First-principles data

Crystal; Symmetry; Case; Functional; Remark; Result
polar orthorhombic (Pca21) HfO2 with Nd on 6.25% of the cation sites and compensating vacancies on 1.56% of the O sites; -; (001) film, -2% biaxial strain, one Hf30Nd2O63 SQS; HSE06 on r2SCAN+rVV10 geometries; "not checked against measurements; 4f levels left out"; calculated bandgap energy (counting any defect levels) 4.97 eV
2H-MoS2; P63/mmc; Ge on Mo's site; DD-RSH-CAM; -; "ε(0/−) − Ev 0.27 eV; Ec − ε(0/−) 1.20 eV; ε(−/2−) − Ev 0.83 eV; Ec − ε(−/2−) 0.63 eV"
(0001) surface of graphite; -; one impact of a neutral 36 eV Ar atom, θi = 0° from the normal, aim point 0.1 Å off the center of the widest top-layer gap, impact parameter b = 1.32 Å (top C) and 1.36 Å (top C), T_slab = 0 K, depth = 0 at the topmost host atom, positive downward; r2SCAN molecular dynamics; one trajectory, not a mean; "distance from the projectile to the nearest atom at 1 fs 3.43 Å; distance from the projectile to the nearest atom at 5.9 fs 2.85 Å; distance from the projectile to the nearest atom at 10.9 fs 2.30 Å; distance from the projectile to the nearest atom at 16.6 fs 1.89 Å; distance from the projectile to the nearest atom at 19.4 fs 1.82 Å; distance from the projectile to the nearest atom at 37.2 fs 2.44 Å"
a Si dangling bond (backed by three O) near the interface of SiO2 on Si(111); -; 4.8 Å into the amorphous SiO2 from interface 2; DFT-HSE06; "one site in one model; one charge is only metastable; this method missed its lab check"; thermodynamic charge-state transition energy (0/-1) from the top of the silicon valence band 1.96 eV
clean Ir(111); -; "F atom (bonded to Mo, and to Ir of the surface; one of 3 alike) of intact adsorbed MoF6, adsorbed at an areal density of 0.98/nm²"; r2SCAN ΔSCF on r2SCAN+rVV10 geometries; "not checked against measurements; partly dissociated, with a bond stretched by over 18%"; "F 1s XPS chemical shift referenced to F bonded to Mo in the free MoF6 molecule after addition of the adsorbate-free surface's work function -4.61 eV; F 1s initial-state shift vs. Mo-bound F in MoF6(g), adsorbate-free surface work function added -1.77 eV; screening term in ΔEB(F 1s) relative to Mo-bound F in MoF6(g), with the adsorbate-free work function φ added to the Fermi-referenced EB -2.84 eV"
aqueous cleavage of the Si-O bond of Si(OH)F2-OH by OH⁻; -; explicit solvation by 3 further H2O, 1 mol dm⁻³ etchant, by an associative mechanism; r2SCAN-D4/SMD//B3LYP-D4; this method missed its lab check; "overall free-energy barrier ΔG‡ (25 °C, largest climb from the reactants or any earlier minimum) 62.1 kJ/mol; common logarithm of the transition-state theory (TST) rate per bond per second in 1 molar etchant at 25 °C 1.9"
a-In-Zn-O (cation ratio In:Zn = 1:3); -; O atom (neighbours Zn at 1.89 Å (which has 4 O), Zn at 1.94 Å (4 O), Zn at 1.98 Å (4 O), Zn at 2.08 Å (4 O)), quenched sample no. 2, free of defects, convolved with a 1 eV broadening function, energies calibrated on the observed peak of ZnO; LAK with a full core hole on r2SCAN geometries; "such values missed their lab check; a learned potential made the glass"; "leading-edge position of the O K-edge XAS at σ_abs = 0.25 Mb 532.19 eV; spectral centroid Ec of the oxygen K-edge absorption in the range 528 to 548 eV 538.69 eV; 1st peak energy in O K-XANES (of 3 peaks) 534.6 eV; energy of the 2nd of 3 maxima in the oxygen K-edge X-ray absorption spectrum 537.7 eV; O K-edge XANES peak position (peak 3 of 3) 545.1 eV"
fcc Rh(111) with 8.0 O atoms per nm², deposited at random and annealed; -; mean of 2 samples, 100 Å² surface cell; PBEsol + Boltzmann transport; the same calculation in r2SCAN missed its lab check; "1 - p (0 for a specular surface) 0.917; dρ/d(1/t) per surface in the thick-film limit 4.79 μΩ cm nm"
fluorine substituting for oxygen in amorphous indium zinc oxide with In:Zn = 1:5; -; in place of an O atom that was bonded to two Zn (2.00, 2.11 Å) and two In (2.15, 2.21 Å); HSE06 (relaxed in HSE06); "a learned potential made the glass; not checked against measurements; one site in one model"; Ec − ε(+/−) -0.77 eV
Ru(C5H7O2)(CO)2 adsorbed on ruthenium (10-15); -; acac: acetylacetonate; optB88-vdW//rev-vdW-DF2; "the same calculation in rev-vdW-DF2 missed its lab check; some starts fell apart, so it may be short-lived"; formation energy w.r.t. Ru(s) + CH4(g) + H2O(g) + H2(g) 4.96 eV
clean Co(0001); -; adsorbed product of the step MoO2Cl* → MoO2* + Cl* (earlier: MoO2Cl2 dissociates at its bond to Cl), adsorbed at an areal density of 1.19/nm²; r2SCAN on r2SCAN+rVV10 geometries; the product may have lower forms; Φ (with adsorbate) 5.44 eV
the gas-phase dissociative electron attachment e⁻ + Mo(EtCp)(CO) → Mo(EtCp)⁻ + CO; -; -; ωB97M-V//ωB97X-D3(BJ); not checked against measurements; 0 K thermochemical threshold energy 1.20 eV